{"formula": "HfNiSi (hafnium nickel silicide)", "sg": "I4/mmm", "xc": "HSEsol+SOC", "D(E) averaged from about 0.2 eV below to about 0.2 eV above EF [states/eV per atom]": 0.427}
{"formula": "IrRu2 intermetallic", "sg": "Immm", "xc": "r2SCAN-L", "D(E) averaged from about 0.2 eV below to about 0.2 eV above EF [states/eV per atom]": 1.001, "mean Fermi velocity ⟨vF⟩ [10⁵ m/s]": 5.530}
{"formula": "CaMgLa2", "sg": "Fm-3m", "xc": "DFT-r2SCAN", "D(E) averaged from about 0.2 eV below to about 0.2 eV above EF [states/eV per atom]": 0.873, "mean Fermi velocity ⟨vF⟩ [10⁵ m/s]": 3.933, "direction-averaged Drude plasma frequency [eV]": 3.232, "orientation-averaged ρλ product [10⁻¹⁶ Ω m²]": 19.50}
{"formula": "Ti3Mo intermetallic", "sg": "Immm", "xc": "LDA (VWN)", "D(E) averaged from about 0.2 eV below to about 0.2 eV above EF [states/eV per atom]": 1.344, "mean Fermi velocity ⟨vF⟩ [10⁵ m/s]": 2.680}
{"formula": "Pt3Ni2Ag intermetallic", "sg": "P4/mmm", "xc": "DFT (LDA)", "D(E) averaged from about 0.2 eV below to about 0.2 eV above EF [states/eV per atom]": 1.412, "spin polarisation in the vicinity of the Fermi level [%]": -14.29, "max. atomic spin moment ms [Bohr magnetons]": 0.469}
{"formula": "MoSbBi", "sg": "I4/mmm", "case": "P = 4 GPa", "xc": "DFT (LDA)", "remark": "doubtful", "D(E) averaged from about 0.2 eV below to about 0.2 eV above EF [states/eV per atom]": 0.573}
{"formula": "Cd3IrAu2 intermetallic", "sg": "P4/mmm", "xc": "BEEF-vdW", "D(E) averaged from about 0.2 eV below to about 0.2 eV above EF [states/eV per atom]": 0.445}
{"formula": "CoZnSi (cobalt zinc silicide)", "sg": "P21/m", "case": "at the lattice parameters of CoAlSi", "xc": "DFT-r2SCAN", "D(E) averaged from about 0.2 eV below to about 0.2 eV above EF [states/eV per atom]": 0.413, "direction-averaged Drude plasma frequency [eV]": 3.809, "orientation-averaged ρλ product [10⁻¹⁶ Ω m²]": 15.19}
{"formula": "TaW5 intermetallic", "sg": "Cmmm", "case": "-3.6% strain applied along the [001] axis", "xc": "WC", "D(E) averaged from about 0.2 eV below to about 0.2 eV above EF [states/eV per atom]": 0.372}
{"formula": "1T-VSe2", "sg": "P-3m1", "case": "+0.8% biaxial strain parallel to (0001)", "xc": "SCAN", "D(E) averaged from about 0.2 eV below to about 0.2 eV above EF [states/eV per atom]": 0.521, "mean Fermi velocity ⟨vF⟩ [10⁵ m/s]": 1.847, "spin polarisation in the vicinity of the Fermi level [%]": 84.57, "max. atomic spin moment ms [Bohr magnetons]": 1.363}
{"formula": "BaLa2Hg3 intermetallic", "sg": "P4/mmm", "case": "at the lattice parameters of CaLa2Hg3", "xc": "DFT-HSE06", "D(E) averaged from about 0.2 eV below to about 0.2 eV above EF [states/eV per atom]": 0.753}
{"formula": "ZnAsTe", "sg": "Pmn21", "xc": "r2SCAN+rVV10", "D(E) averaged from about 0.2 eV below to about 0.2 eV above EF [states/eV per atom]": 0.377}
{"formula": "MgZr3N", "sg": "Pm-3m", "case": "on the lattice of MgTi3N", "xc": "PBEsol+SOC", "D(E) averaged from about 0.2 eV below to about 0.2 eV above EF [states/eV per atom]": 0.366}
{"formula": "AgMnO2 (silver manganese oxide)", "sg": "C2/m", "xc": "PBEsol+SOC", "remark": "not the ground state", "D(E) averaged from about 0.2 eV below to about 0.2 eV above EF [states/eV per atom]": 0.115, "max. atomic spin moment ms [Bohr magnetons]": 3.594, "maximum on-site orbital magnetic moment (absolute value) [Bohr magnetons]": 0.005}
{"formula": "Ba2Rh", "sg": "P-3m1", "xc": "DFT-HSE06", "D(E) averaged from about 0.2 eV below to about 0.2 eV above EF [states/eV per atom]": 0.594, "mean Fermi velocity ⟨vF⟩ [10⁵ m/s]": 4.914, "Voigt–Reuss–Hill shear modulus [GPa]": 4.11, "isotropic Young's modulus in the Voigt–Reuss–Hill (VRH) scheme [GPa]": 10.98, "elastic stiffness constant C11 [GPa]": 31.61, "elastic stiffness constant C12 [GPa]": 11.80}
{"formula": "LaCuSb (lanthanum copper antimonide)", "sg": "P-6m2", "case": "at the lattice parameters of LaPtSb", "xc": "BEEF-vdW", "D(E) averaged from about 0.2 eV below to about 0.2 eV above EF [states/eV per atom]": 0.918, "mean Fermi velocity ⟨vF⟩ [10⁵ m/s]": 2.860, "direction-averaged Drude plasma frequency [eV]": 3.157, "ħω_p,ab [eV]": 3.269, "c-axis Drude plasma frequency [eV]": 2.921, "orientation-averaged ρλ product [10⁻¹⁶ Ω m²]": 16.68}
{"formula": "BaPtAu4", "sg": "Cmmm", "xc": "SCAN+rVV10", "D(E) averaged from about 0.2 eV below to about 0.2 eV above EF [states/eV per atom]": 0.274}
{"formula": "Ta2NbWRu2 intermetallic", "sg": "Cmmm", "case": "+1.5% strain applied along the [001] axis", "xc": "optB88-vdW", "D(E) averaged from about 0.2 eV below to about 0.2 eV above EF [states/eV per atom]": 0.701}
{"formula": "AgPd intermetallic", "sg": "P3m1", "xc": "vdW-DF3-opt2", "D(E) averaged from about 0.2 eV below to about 0.2 eV above EF [states/eV per atom]": 0.766, "mean Fermi velocity ⟨vF⟩ [10⁵ m/s]": 4.203}
{"formula": "CuInSn", "sg": "P4/nmm", "xc": "DFT-PBEsol", "D(E) averaged from about 0.2 eV below to about 0.2 eV above EF [states/eV per atom]": 0.393, "Voigt–Reuss–Hill shear modulus [GPa]": 26.11, "isotropic Young's modulus in the Voigt–Reuss–Hill (VRH) scheme [GPa]": 69.77, "direction-averaged Drude plasma frequency [eV]": 7.314, "ħω_p,ab [eV]": 7.441, "c-axis Drude plasma frequency [eV]": 7.055}
{"formula": "Y5Mg intermetallic", "sg": "P-6m2", "case": "at the lattice parameters of Ca5Mg", "xc": "DFT-HSE06", "D(E) averaged from about 0.2 eV below to about 0.2 eV above EF [states/eV per atom]": 1.546}
{"formula": "WMoIrCu intermetallic", "sg": "Pmmm", "xc": "DFT-PBEsol", "D(E) averaged from about 0.2 eV below to about 0.2 eV above EF [states/eV per atom]": 0.874, "mean Fermi velocity ⟨vF⟩ [10⁵ m/s]": 3.916, "Voigt–Reuss–Hill shear modulus [GPa]": 110.5, "isotropic Young's modulus in the Voigt–Reuss–Hill (VRH) scheme [GPa]": 294.1, "Poisson's ratio νH in the Hill approximation": 0.331, "polycrystalline longitudinal elastic wave velocity vl [km/s]": 5.266}
{"formula": "Hf2Nb3N4 (hafnium niobium nitride)", "sg": "P-3m1", "xc": "DFT-r2SCAN", "D(E) averaged from about 0.2 eV below to about 0.2 eV above EF [states/eV per atom]": 0.333}
{"formula": "HfTaNbC3 (hafnium tantalum niobium carbide)", "sg": "P3m1", "case": "+1.2% biaxial strain parallel to (11-20)", "xc": "DFT-r2SCAN", "D(E) averaged from about 0.2 eV below to about 0.2 eV above EF [states/eV per atom]": 0.273, "direction-averaged Drude plasma frequency [eV]": 5.632, "orientation-averaged ρλ product [10⁻¹⁶ Ω m²]": 11.83, "elastic strain energy [meV/atom]": 6.376, "mean in-plane normal stress in the tension-positive convention [GPa]": 7.304}
{"formula": "InBiS2", "sg": "P2/c", "xc": "OFR2", "D(E) averaged from about 0.2 eV below to about 0.2 eV above EF [states/eV per atom]": 0.134}
{"formula": "TaW2Ti intermetallic", "sg": "Imm2", "case": "at the lattice parameters of TaW2Mo", "xc": "DFT-r2SCAN", "D(E) averaged from about 0.2 eV below to about 0.2 eV above EF [states/eV per atom]": 0.859, "mean Fermi velocity ⟨vF⟩ [10⁵ m/s]": 4.387}
{"formula": "Zr4GaSi (zirconium gallium silicide)", "sg": "I422", "xc": "BEEF-vdW", "D(E) averaged from about 0.2 eV below to about 0.2 eV above EF [states/eV per atom]": 0.788}
{"formula": "CrO", "sg": "P42/mmc", "xc": "DFT-PBEsol", "remark": "not the ground state", "D(E) averaged from about 0.2 eV below to about 0.2 eV above EF [states/eV per atom]": 0.596, "mean Fermi velocity ⟨vF⟩ [10⁵ m/s]": 2.762, "spin polarisation in the vicinity of the Fermi level [%]": 42.54, "max. atomic spin moment ms [Bohr magnetons]": 2.885}
{"formula": "MoRhCu2", "sg": "P4/mmm", "xc": "SCAN", "D(E) averaged from about 0.2 eV below to about 0.2 eV above EF [states/eV per atom]": 1.044, "mean Fermi velocity ⟨vF⟩ [10⁵ m/s]": 3.187}
{"formula": "AgTi5 intermetallic", "sg": "P-6m2", "xc": "DFT-r2SCAN", "D(E) averaged from about 0.2 eV below to about 0.2 eV above EF [states/eV per atom]": 0.991, "direction-averaged Drude plasma frequency [eV]": 2.760, "ħω_p,ab [eV]": 3.244, "c-axis Drude plasma frequency [eV]": 1.347, "orientation-averaged ρλ product [10⁻¹⁶ Ω m²]": 15.92, "(ρλ)_ab [10⁻¹⁶ Ω m²]": 11.70}
{"formula": "Al2N (aluminum nitride)", "sg": "R-3m", "xc": "rVV10", "D(E) averaged from about 0.2 eV below to about 0.2 eV above EF [states/eV per atom]": 0.189}
{"formula": "V3Mo3Sn2 intermetallic", "sg": "R32", "xc": "DFT (LDA)", "D(E) averaged from about 0.2 eV below to about 0.2 eV above EF [states/eV per atom]": 0.462}